Relaxed structures from a DFT study of V on Ir's site at the 1/2⟨110⟩ 60° dislocation in Ir (Fm-3m)

They can include metastable forms and reference structures, such as a clean host or a free molecule. Learned potentials proposed many of the starting structures, and made any amorphous part.

The defect in the dipole's cell (Ir629V), relaxed in PBEsol with the first 426 atoms held:
630
Lattice="41.2196 0 -0.6772 1.2199 26.5685 0.7014 0 0 8.1259" pbc="T T T"
Ir 24.336 1.26 -0.314
Ir 26.027 3.374 -0.24
Ir 32.51 5.323 -0.163
Ir 27.737 5.492 -0.171
Ir 22.82 5.698 -0.175
Ir 40.429 3.069 -0.131
Ir 37.247 5.254 -0.142
Ir 34.148 7.5 -0.118
Ir 38.822 7.468 -0.115
Ir 29.502 7.641 -0.119
Ir 24.94 7.872 -0.109
Ir 20.484 8.04 -0.073
Ir 35.735 9.694 -0.085
Ir 40.367 9.702 -0.11
Ir 31.114 9.81 -0.072
Ir 26.536 10.019 -0.053
Ir 16.011 7.983 0.024
Ir 21.998 10.23 -0.01
Ir 28.119 12.183 -0.007
Ir 23.564 12.403 0.025
Ir 17.475 10.246 0.074
Ir 19.005 12.484 0.07
Ir 25.146 14.57 0.064
Ir 15.953 14.682 0.139
Ir 20.551 14.695 0.09
Ir 22.118 16.889 0.12
Ir 12.946 10.178 0.213
Ir 14.444 12.432 0.158
Ir 11.351 14.57 0.23
Ir 23.715 19.074 0.159
Ir 11.497 7.925 0.259
Ir 9.859 12.287 0.304
Ir 23.893 25.694 0.313
Ir 8.376 9.992 0.387
Ir 5.27 12.09 0.448
Ir 6.76 14.384 0.36
Ir 2.274 7.549 0.544
Ir 6.922 7.704 0.468
Ir 3.773 9.811 0.503
Ir 2.463 0.949 0.604
Ir 3.997 3.19 0.607
Ir 0.762 5.301 0.563
Ir 5.506 5.436 0.586
Ir 0.671 11.952 0.553
Ir 7.292 1.122 0.678
Ir 8.803 3.365 0.669
Ir 10.305 5.602 0.677
Ir 12.145 1.304 0.775
Ir 17.028 1.386 0.948
Ir 13.699 3.519 0.879
Ir 21.9 1.357 1.022
Ir 18.641 3.585 1.041
Ir 23.597 3.489 1.104
Ir 15.245 5.711 1.092
Ir 34.88 5.274 1.2
Ir 39.614 5.263 1.228
Ir 30.131 5.398 1.186
Ir 25.317 5.599 1.183
Ir 20.22 5.746 1.175
Ir 36.484 7.469 1.239
Ir 41.159 7.496 1.235
Ir 31.819 7.558 1.235
Ir 27.206 7.746 1.238
Ir 18.258 8.008 1.315
Ir 22.705 7.995 1.259
Ir 33.421 9.737 1.276
Ir 38.051 9.682 1.26
Ir 28.818 9.905 1.289
Ir 24.265 10.141 1.319
Ir 19.733 10.259 1.379
Ir 25.842 12.299 1.363
Ir 21.284 12.469 1.398
Ir 22.851 14.649 1.43
Ir 5.482 23.209 1.39
Ir 6.988 25.452 1.382
Ir 13.752 7.978 1.495
Ir 15.216 10.219 1.49
Ir 16.726 12.467 1.462
Ir 13.652 14.636 1.533
Ir 18.251 14.704 1.465
Ir 24.428 16.827 1.468
Ir 15.171 16.891 1.512
Ir 19.802 16.921 1.481
Ir 12.038 19.034 1.535
Ir 16.707 19.131 1.51
Ir 21.382 19.122 1.511
Ir 8.789 21.141 1.481
Ir 13.537 21.285 1.504
Ir 18.272 21.353 1.531
Ir 10.291 23.387 1.456
Ir 15.081 23.522 1.514
Ir 11.82 25.629 1.454
Ir 12.154 12.372 1.579
Ir 9.054 14.484 1.645
Ir 10.546 16.768 1.584
Ir 7.398 18.868 1.626
Ir 23.007 21.306 1.554
Ir 24.653 23.467 1.613
Ir 19.867 23.557 1.579
Ir 16.652 25.742 1.564
Ir 21.483 25.749 1.647
Ir 9.222 7.81 1.74
Ir 10.664 10.097 1.656
Ir 7.565 12.187 1.735
Ir 5.95 16.577 1.71
Ir 6.079 9.893 1.807
Ir 4.466 14.286 1.794
Ir 1.602 3.119 1.934
Ir 3.131 5.362 1.928
Ir 4.603 7.618 1.871
Ir 1.461 9.747 1.895
Ir 2.972 12.011 1.86
Ir 4.875 1.031 1.997
Ir 6.399 3.274 1.99
Ir 7.892 5.521 1.958
Ir 9.719 1.218 2.072
Ir 11.224 3.461 2.081
Ir 14.583 1.353 2.225
Ir 19.468 1.397 2.347
Ir 16.165 3.555 2.34
Ir 12.782 5.647 2.277
Ir 24.336 1.26 2.395
Ir 21.138 3.581 2.435
Ir 26.027 3.374 2.469
Ir 32.51 5.323 2.546
Ir 27.737 5.492 2.538
Ir 17.706 5.741 2.507
Ir 22.82 5.698 2.534
Ir 40.429 3.069 2.577
Ir 37.247 5.254 2.567
Ir 34.148 7.5 2.59
Ir 38.822 7.468 2.594
Ir 29.502 7.641 2.589
Ir 24.94 7.872 2.6
Ir 20.484 8.04 2.636
Ir 35.735 9.694 2.624
Ir 40.367 9.702 2.598
Ir 31.114 9.81 2.636
Ir 16.011 7.983 2.732
Ir 26.536 10.019 2.656
Ir 21.998 10.23 2.698
Ir 28.119 12.183 2.702
Ir 23.564 12.403 2.733
Ir 4.559 25.355 2.693
Ir 17.475 10.246 2.783
Ir 19.005 12.484 2.778
Ir 25.146 14.57 2.772
Ir 15.953 14.682 2.848
Ir 20.551 14.695 2.799
Ir 17.486 16.921 2.847
Ir 22.118 16.889 2.828
Ir 6.395 21.055 2.807
Ir 11.166 21.22 2.848
Ir 7.888 23.301 2.78
Ir 12.688 23.464 2.837
Ir 9.407 25.544 2.772
Ir 12.946 10.178 2.922
Ir 14.444 12.432 2.867
Ir 11.351 14.57 2.938
Ir 12.857 16.839 2.896
Ir 9.711 18.96 2.923
Ir 14.371 19.093 2.871
Ir 19.045 19.142 2.863
Ir 23.715 19.074 2.867
Ir 15.905 21.333 2.87
Ir 20.639 21.343 2.898
Ir 17.475 23.554 2.904
Ir 14.233 25.7 2.857
Ir 11.497 7.925 2.968
Ir 9.859 12.287 3.013
Ir 8.244 16.68 2.993
Ir 22.258 23.529 2.953
Ir 23.893 25.694 3.022
Ir 19.07 25.762 2.969
Ir 8.376 9.992 3.096
Ir 6.76 14.384 3.069
Ir 5.106 18.754 3.079
Ir 6.922 7.704 3.177
Ir 3.773 9.811 3.212
Ir 5.27 12.09 3.156
Ir 2.463 0.949 3.312
Ir 3.997 3.19 3.316
Ir 0.762 5.301 3.272
Ir 5.506 5.436 3.295
Ir 2.274 7.549 3.253
Ir 0.671 11.952 3.262
Ir 7.292 1.122 3.386
Ir 8.803 3.365 3.377
Ir 10.305 5.602 3.386
Ir 12.145 1.304 3.484
Ir 13.699 3.519 3.587
Ir 17.028 1.386 3.657
Ir 21.9 1.357 3.731
Ir 18.641 3.585 3.749
Ir 23.597 3.489 3.813
Ir 15.245 5.711 3.801
Ir 34.88 5.274 3.908
Ir 39.614 5.263 3.937
Ir 30.131 5.398 3.894
Ir 25.317 5.599 3.892
Ir 20.22 5.746 3.883
Ir 36.484 7.469 3.947
Ir 41.159 7.496 3.944
Ir 31.819 7.558 3.943
Ir 27.206 7.746 3.947
Ir 18.258 8.008 4.023
Ir 22.705 7.995 3.968
Ir 33.421 9.737 3.985
Ir 38.051 9.682 3.968
Ir 28.818 9.905 3.998
Ir 24.265 10.141 4.028
Ir 19.733 10.259 4.088
Ir 25.842 12.299 4.071
Ir 21.284 12.469 4.106
Ir 22.851 14.649 4.139
Ir 5.482 23.209 4.098
Ir 6.988 25.452 4.091
Ir 13.752 7.978 4.203
Ir 15.216 10.219 4.199
Ir 16.726 12.467 4.17
Ir 13.652 14.636 4.241
Ir 18.251 14.704 4.174
Ir 24.428 16.827 4.177
Ir 15.171 16.891 4.221
Ir 19.802 16.921 4.19
Ir 12.038 19.034 4.244
Ir 16.707 19.132 4.218
Ir 21.382 19.122 4.219
Ir 8.789 21.141 4.19
Ir 13.537 21.285 4.213
Ir 18.272 21.353 4.239
Ir 10.291 23.387 4.164
Ir 15.081 23.522 4.222
Ir 11.82 25.629 4.163
Ir 12.154 12.372 4.288
Ir 10.546 16.768 4.292
Ir 7.398 18.868 4.335
Ir 23.007 21.306 4.263
Ir 24.653 23.467 4.322
Ir 19.867 23.557 4.287
Ir 16.652 25.742 4.273
Ir 9.222 7.81 4.449
Ir 10.664 10.097 4.365
Ir 7.565 12.187 4.444
Ir 9.054 14.484 4.353
Ir 5.95 16.577 4.419
Ir 21.483 25.749 4.355
Ir 6.079 9.893 4.516
Ir 4.466 14.286 4.503
Ir 1.602 3.119 4.642
Ir 3.131 5.362 4.637
Ir 4.603 7.618 4.579
Ir 1.461 9.747 4.604
Ir 2.972 12.011 4.569
Ir 4.875 1.031 4.705
Ir 6.399 3.274 4.699
Ir 7.892 5.521 4.667
Ir 9.719 1.218 4.78
Ir 11.224 3.461 4.79
Ir 14.583 1.353 4.933
Ir 16.165 3.555 5.048
Ir 12.782 5.647 4.985
Ir 24.336 1.26 5.103
Ir 19.468 1.397 5.056
Ir 21.138 3.581 5.144
Ir 26.027 3.374 5.178
Ir 27.737 5.492 5.246
Ir 17.706 5.741 5.216
Ir 22.82 5.698 5.243
Ir 40.429 3.069 5.286
Ir 32.51 5.323 5.254
Ir 37.247 5.254 5.275
Ir 34.148 7.5 5.299
Ir 38.822 7.468 5.302
Ir 29.502 7.641 5.298
Ir 24.94 7.872 5.308
Ir 20.484 8.04 5.344
Ir 35.735 9.694 5.333
Ir 40.367 9.702 5.307
Ir 31.114 9.81 5.345
Ir 16.011 7.983 5.441
Ir 26.536 10.019 5.365
Ir 21.998 10.23 5.407
Ir 28.119 12.183 5.411
Ir 23.564 12.403 5.442
Ir 4.559 25.355 5.402
Ir 17.475 10.246 5.492
Ir 19.005 12.484 5.487
Ir 25.146 14.57 5.481
Ir 20.551 14.695 5.508
Ir 22.118 16.889 5.537
Ir 6.395 21.055 5.516
Ir 7.888 23.301 5.489
Ir 12.688 23.464 5.546
Ir 9.407 25.544 5.481
Ir 12.946 10.178 5.63
Ir 14.444 12.432 5.576
Ir 11.351 14.57 5.647
Ir 15.953 14.682 5.556
Ir 12.857 16.839 5.605
Ir 17.486 16.921 5.556
Ir 9.711 18.96 5.631
Ir 14.371 19.093 5.58
Ir 19.045 19.142 5.572
Ir 23.715 19.074 5.576
Ir 11.166 21.22 5.557
Ir 15.905 21.333 5.579
Ir 20.639 21.343 5.607
Ir 17.475 23.554 5.613
Ir 14.233 25.7 5.565
Ir 11.497 7.925 5.676
Ir 9.859 12.287 5.722
Ir 8.244 16.68 5.702
Ir 22.258 23.529 5.662
Ir 23.893 25.694 5.73
Ir 19.07 25.762 5.678
Ir 8.376 9.992 5.804
Ir 6.76 14.384 5.778
Ir 5.106 18.754 5.788
Ir 6.922 7.704 5.885
Ir 3.773 9.811 5.921
Ir 5.27 12.09 5.865
Ir 2.463 0.949 6.021
Ir 3.997 3.19 6.024
Ir 0.762 5.301 5.981
Ir 5.506 5.436 6.003
Ir 2.274 7.549 5.961
Ir 0.671 11.952 5.971
Ir 7.292 1.122 6.095
Ir 8.803 3.365 6.086
Ir 10.305 5.602 6.094
Ir 12.145 1.304 6.192
Ir 13.699 3.519 6.296
Ir 17.028 1.386 6.366
Ir 21.9 1.357 6.439
Ir 23.597 3.489 6.521
Ir 18.641 3.585 6.458
Ir 15.245 5.711 6.509
Ir 34.88 5.274 6.617
Ir 39.614 5.263 6.645
Ir 30.131 5.398 6.603
Ir 25.317 5.599 6.6
Ir 20.22 5.746 6.592
Ir 36.484 7.469 6.656
Ir 41.159 7.496 6.652
Ir 31.819 7.558 6.652
Ir 27.206 7.746 6.655
Ir 18.258 8.008 6.732
Ir 22.705 7.995 6.677
Ir 33.421 9.737 6.694
Ir 38.051 9.682 6.677
Ir 28.818 9.905 6.707
Ir 24.265 10.141 6.737
Ir 19.733 10.259 6.796
Ir 25.842 12.299 6.78
Ir 21.284 12.469 6.815
Ir 22.851 14.649 6.848
Ir 5.482 23.209 6.807
Ir 6.988 25.452 6.799
Ir 13.752 7.978 6.912
Ir 15.216 10.219 6.908
Ir 16.726 12.467 6.879
Ir 18.251 14.704 6.882
Ir 24.428 16.827 6.886
Ir 15.171 16.891 6.929
Ir 19.802 16.921 6.899
Ir 16.707 19.132 6.927
Ir 21.382 19.122 6.928
Ir 8.789 21.141 6.899
Ir 13.537 21.285 6.922
Ir 18.272 21.353 6.948
Ir 10.291 23.387 6.873
Ir 15.081 23.522 6.931
Ir 11.82 25.629 6.871
Ir 12.154 12.372 6.997
Ir 13.652 14.636 6.95
Ir 10.546 16.768 7.001
Ir 7.398 18.868 7.043
Ir 12.038 19.034 6.952
Ir 23.007 21.306 6.971
Ir 24.653 23.467 7.03
Ir 19.867 23.557 6.996
Ir 16.652 25.742 6.982
Ir 10.664 10.097 7.074
Ir 9.054 14.484 7.062
Ir 5.95 16.577 7.128
Ir 21.483 25.749 7.064
Ir 9.222 7.81 7.158
Ir 6.079 9.893 7.224
Ir 7.565 12.187 7.153
Ir 4.466 14.286 7.211
Ir 3.131 5.362 7.346
Ir 4.603 7.618 7.288
Ir 1.461 9.747 7.313
Ir 2.972 12.011 7.277
Ir 4.875 1.031 7.414
Ir 1.602 3.119 7.351
Ir 6.399 3.274 7.407
Ir 7.892 5.521 7.376
Ir 9.719 1.218 7.489
Ir 11.224 3.461 7.498
Ir 14.583 1.353 7.642
Ir 12.782 5.647 7.694
Ir 19.468 1.397 7.765
Ir 16.165 3.555 7.757
Ir 21.138 3.581 7.852
Ir 17.706 5.741 7.925
Ir 4.559 25.355 8.11
Ir 6.395 21.055 8.225
Ir 7.888 23.301 8.198
Ir 9.407 25.544 8.19
Ir 12.857 16.839 8.313
Ir 17.486 16.921 8.265
Ir 9.711 18.96 8.34
Ir 14.371 19.093 8.289
Ir 19.045 19.142 8.28
Ir 11.166 21.22 8.266
Ir 15.905 21.333 8.287
Ir 20.639 21.343 8.316
Ir 12.688 23.464 8.254
Ir 17.475 23.554 8.321
Ir 14.233 25.7 8.274
Ir 8.244 16.68 8.411
Ir 22.258 23.529 8.371
Ir 19.07 25.762 8.387
Ir 5.106 18.754 8.497
Ir 34.023 0.868 -0.26
Ir 29.195 1.035 -0.291
Ir 38.851 0.855 -0.188
Ir 35.644 3.057 -0.192
Ir 30.856 3.168 -0.223
Ir 37.291 11.904 -0.064
Ir 38.821 14.138 -0.054
Ir 40.333 16.383 -0.076
Ir 41.798 18.628 -0.057
Ir 32.693 11.984 -0.033
Ir 34.264 14.16 0.002
Ir 29.707 14.349 0.036
Ir 35.818 16.367 0.026
Ir 31.284 16.508 0.08
Ir 26.727 16.74 0.107
Ir 37.283 18.635 0.102
Ir 32.857 18.651 0.142
Ir 28.339 18.901 0.158
V 35.285 20.838 0.215
Ir 30.196 21.046 0.211
Ir 25.383 21.24 0.206
Ir 40.239 20.884 0.275
Ir 36.788 22.978 0.329
Ir 31.922 23.144 0.285
Ir 27.058 23.378 0.269
Ir 28.736 25.495 0.338
Ir 3.663 16.477 0.444
Ir 38.494 25.231 0.436
Ir 33.608 25.268 0.369
Ir 2.171 14.211 0.515
Ir 41.781 23.071 0.474
Ir 36.431 0.846 1.123
Ir 31.613 0.938 1.075
Ir 26.768 1.149 1.052
Ir 33.253 3.096 1.144
Ir 28.449 3.263 1.123
Ir 38.035 3.049 1.188
Ir 34.992 11.925 1.308
Ir 39.589 11.916 1.265
Ir 30.4 12.072 1.334
Ir 36.544 14.129 1.33
Ir 41.101 14.162 1.254
Ir 38.073 16.37 1.334
Ir 3.973 20.986 1.34
Ir 2.131 25.279 1.273
Ir 31.984 14.236 1.374
Ir 27.43 14.465 1.405
Ir 33.555 16.402 1.41
Ir 39.537 18.627 1.401
Ir 29.012 16.63 1.451
Ir 35.063 18.601 1.478
Ir 30.613 18.784 1.507
Ir 26.035 19 1.513
Ir 32.675 20.933 1.568
Ir 37.768 20.869 1.587
Ir 27.773 21.152 1.562
Ir 34.365 23.013 1.644
Ir 29.481 23.27 1.629
Ir 39.321 23.035 1.742
Ir 36.032 25.213 1.744
Ir 31.172 25.377 1.704
Ir 26.31 25.604 1.682
Ir 2.837 18.653 1.85
Ir 0.053 0.889 1.907
Ir 1.382 16.411 1.884
Ir 40.913 25.24 1.853
Ir 34.023 0.872 2.447
Ir 29.192 1.037 2.417
Ir 1.494 20.938 2.437
Ir 38.851 0.856 2.522
Ir 35.644 3.058 2.517
Ir 30.858 3.163 2.488
Ir 37.291 11.905 2.645
Ir 40.335 16.383 2.632
Ir 41.801 18.624 2.649
Ir 32.692 11.981 2.676
Ir 38.822 14.139 2.654
Ir 34.263 14.155 2.71
Ir 29.708 14.349 2.745
Ir 35.82 16.342 2.735
Ir 3.052 23.119 2.666
Ir 31.285 16.507 2.789
Ir 26.726 16.739 2.816
Ir 32.852 18.641 2.849
Ir 37.291 18.594 2.803
Ir 28.336 18.9 2.865
Ir 35.277 20.862 2.87
Ir 30.16 21.046 2.925
Ir 25.384 21.241 2.915
Ir 40.278 20.886 2.994
Ir 36.842 23.016 3.044
Ir 31.913 23.145 2.995
Ir 27.059 23.38 2.977
Ir 28.736 25.496 3.046
Ir 38.469 25.214 3.138
Ir 33.595 25.283 3.086
Ir 2.171 14.211 3.224
Ir 3.663 16.477 3.153
Ir 41.798 23.078 3.186
Ir 36.432 0.845 3.831
Ir 31.614 0.932 3.787
Ir 26.768 1.148 3.761
Ir 28.448 3.263 3.831
Ir 38.035 3.049 3.897
Ir 33.253 3.096 3.853
Ir 34.991 11.924 4.017
Ir 39.589 11.918 3.974
Ir 30.4 12.072 4.043
Ir 36.544 14.13 4.041
Ir 41.102 14.163 3.962
Ir 38.079 16.366 4.044
Ir 3.969 20.985 4.049
Ir 2.137 25.283 3.981
Ir 31.984 14.236 4.083
Ir 27.43 14.465 4.114
Ir 33.555 16.401 4.12
Ir 39.54 18.627 4.109
Ir 29.012 16.63 4.16
Ir 35.071 18.588 4.19
Ir 30.612 18.786 4.217
Ir 26.033 18.999 4.222
Ir 32.645 20.928 4.277
Ir 37.795 20.862 4.293
Ir 27.769 21.152 4.273
Ir 29.473 23.273 4.339
Ir 34.351 23.03 4.367
Ir 31.164 25.377 4.413
Ir 26.311 25.604 4.391
Ir 39.327 23.042 4.453
Ir 36.028 25.214 4.452
Ir 0.051 0.889 4.615
Ir 1.383 16.41 4.593
Ir 2.838 18.652 4.559
Ir 40.916 25.243 4.56
Ir 29.192 1.037 5.128
Ir 1.494 20.937 5.148
Ir 34.023 0.87 5.159
Ir 38.852 0.857 5.229
Ir 35.644 3.057 5.226
Ir 30.857 3.165 5.193
Ir 40.336 16.382 5.342
Ir 37.291 11.906 5.352
Ir 32.692 11.982 5.385
Ir 38.822 14.138 5.364
Ir 34.263 14.155 5.42
Ir 35.821 16.347 5.436
Ir 41.802 18.621 5.359
Ir 3.048 23.121 5.374
Ir 29.708 14.349 5.453
Ir 31.285 16.507 5.498
Ir 26.726 16.739 5.525
Ir 37.291 18.598 5.515
Ir 32.852 18.641 5.56
Ir 28.336 18.901 5.575
Ir 30.161 21.045 5.623
Ir 25.385 21.24 5.623
Ir 35.278 20.878 5.693
Ir 40.275 20.884 5.687
Ir 31.91 23.143 5.702
Ir 27.058 23.38 5.687
Ir 36.845 23.026 5.755
Ir 33.593 25.281 5.781
Ir 28.736 25.495 5.757
Ir 2.17 14.211 5.933
Ir 3.663 16.477 5.862
Ir 41.791 23.078 5.894
Ir 38.471 25.217 5.85
Ir 36.432 0.845 6.539
Ir 31.613 0.937 6.496
Ir 26.768 1.149 6.47
Ir 28.449 3.263 6.54
Ir 38.035 3.049 6.606
Ir 33.253 3.096 6.562
Ir 34.992 11.925 6.726
Ir 39.589 11.916 6.683
Ir 41.101 14.163 6.671
Ir 2.136 25.282 6.691
Ir 30.4 12.071 6.751
Ir 36.544 14.129 6.752
Ir 31.983 14.236 6.793
Ir 27.43 14.466 6.823
Ir 33.554 16.4 6.831
Ir 38.075 16.369 6.754
Ir 39.535 18.636 6.822
Ir 3.968 20.986 6.756
Ir 29.011 16.63 6.868
Ir 35.065 18.585 6.893
Ir 30.614 18.786 6.925
Ir 26.035 19 6.931
Ir 32.675 20.936 6.986
Ir 37.762 20.877 7.003
Ir 27.771 21.152 6.984
Ir 29.479 23.269 7.049
Ir 34.382 23.005 7.1
Ir 31.171 25.376 7.122
Ir 26.311 25.604 7.1
Ir 39.317 23.041 7.164
Ir 36.035 25.214 7.165
Ir 0.053 0.889 7.323
Ir 1.382 16.411 7.303
Ir 2.836 18.653 7.268
Ir 40.915 25.241 7.268
Ir 1.487 20.938 7.854
Ir 3.047 23.118 8.083
